## atomic O adsorbed on Rh(211) precovered with 7.5 C per nm², 1.07 nm² cell
rev-vdW-DF2 results
remark: the surface itself rearranges; the search may have missed a lower arrangement of the layer; may include a further rebuilding of the surface
net Bader charge on the adsorbate: -0.78 e
work function change on adsorption: 0.17 eV
highest harmonic wavenumber of the adsorbate: 505 cm-1

## CCH2CC(O)O adsorbate on Ir(100)
rev-vdW-DF2 results
net Bader charge on the adsorbate: -0.92 e
work function change on adsorption (one adsorbate per 1.19 nm²): 0.10 eV
highest harmonic wavenumber of the adsorbate: 2964 cm-1

## adsorbed O atom on Si-terminated tetragonal WSi2(112) in the presence of preadsorbed F (9.6 atoms nm⁻²), 1.24 nm² cell
rev-vdW-DF2 results
remark: the surface itself rearranges; may include a further rebuilding of the surface
net Bader charge on the adsorbate: -1.61 e
work function change on adsorption: 0.07 eV
highest harmonic wavenumber of the adsorbate: 666 cm-1

## adsorbed Cl atom on the mixed Co–Si termination of CoSi(100) in the presence of preadsorbed I (5.1 atoms nm⁻²), 1.17 nm² cell
rev-vdW-DF2 results
remark: the layer rearranges into a higher form than its reference, and a lower one may exist; the search may have missed a lower arrangement of the layer
net Bader charge on the adsorbate: -0.73 e
work function change on adsorption: 0.11 eV
highest harmonic wavenumber of the adsorbate: 293 cm-1